A thin (100)-oriented layer of ScAuAg intermetallic (approx. thickness 9 Å, Zn instead of the outermost Ag) was studied in HISS+SOC, where its density of states within about 0.2 eV of the Fermi energy equals 0.302 states/eV per atom.

Within r2SCAN meta-GGA, B2 RuTi is found to have a density of states within about 0.2 eV of the Fermi energy of 0.232 states/eV per atom and a Fermi velocity averaged over the Fermi surface of 6.952 10⁵ m/s.

Within EV93, a (001)-oriented surface of magnesium silicide Mg2Si (Pnma, #62) (4.0 Å thick film) is found to have a density of states within about 0.2 eV of the Fermi energy of 0.087 states/eV per atom.

A (001)-oriented surface of Ag4Cu intermetallic (C2/c, #15) (9.2 Å thick film) was studied in r2SCAN meta-GGA, where its density of states within about 0.2 eV of the Fermi energy equals 0.302 states/eV per atom.

Within DFT (PBEsol), a (10-11)-oriented surface of Pt2NiIn4 intermetallic (R-3m, #166) (3.6 Å thick film) is found to have a density of states within about 0.2 eV of the Fermi energy of 0.438 states/eV per atom.

Within HSE06 hybrid DFT, a (110)-oriented surface of Au3Cu2 intermetallic (I4/mmm, #139) (8.0 Å thick film) is found to have a density of states within about 0.2 eV of the Fermi energy of 0.246 states/eV per atom.

A (11-20)-oriented surface of Ba2SrZn2Ga2 intermetallic (R-3m, #166) (6.7 Å thick film) was studied in HISS, where its density of states within about 0.2 eV of the Fermi energy equals 0.604 states/eV per atom.

A (010) film of YPtAg (about 14 Å thick (on the ordered crystal's own axes)) was studied in HSE12s, where its density of states within about 0.2 eV of the Fermi energy equals 0.402 states/eV per atom.

A (100)-oriented surface of strontium palladium phosphide Sr2Pd4P3 (I-4m2, #119) (6.3 Å thick film) was studied in DFT (PBEsol), where its density of states within about 0.2 eV of the Fermi energy equals 0.475 states/eV per atom.

the bismuth selenide Bi3Se4 (R-3m, #166) was studied in r2SCAN+D3(BJ), where its density of states within about 0.2 eV of the Fermi energy equals 0.382 states/eV per atom.

A thin (001)-oriented layer of vanadium phosphide VP4 (approx. thickness 8 Å, As instead of the outermost P) was studied in DFT (PBEsol), where its density of states within about 0.2 eV of the Fermi energy equals 0.495 states/eV per atom.

A (10-10)-oriented surface of nickel hydride Ni2H (P-3m1, #164) (10.9 Å thick film) was studied in r2SCAN meta-GGA, where its density of states within about 0.2 eV of the Fermi energy equals 0.798 states/eV per atom, its near-EF spin polarization equals -57.96 % and its maximum spin magnetic moment on a single atom equals 0.730 Bohr magnetons.

A (100)-oriented surface of Co4Ni intermetallic (C2/m, #12) (7.1 Å thick film) was studied in MS-PBEl, where its density of states within about 0.2 eV of the Fermi energy equals 0.833 states/eV per atom, its near-EF spin polarization equals -63.36 % and its maximum spin magnetic moment on a single atom equals 1.902 Bohr magnetons.

A (010) film of W4B3 (about 8 Å thick, with Mo for the outermost W) was studied in vdW-DF3-opt1, where its density of states within about 0.2 eV of the Fermi energy equals 0.611 states/eV per atom.

the magnesium scandium germanide MgSc2Ge2 (P4/mbm, #127) was studied in r2SCAN meta-GGA, where its density of states within about 0.2 eV of the Fermi energy equals 0.279 states/eV per atom.

A (110)-oriented surface of rhodium zinc germanide Rh2ZnGe (P4/mmm, #123) (4.2 Å thick film) was studied in BEEF-vdW, where its density of states within about 0.2 eV of the Fermi energy equals 0.669 states/eV per atom.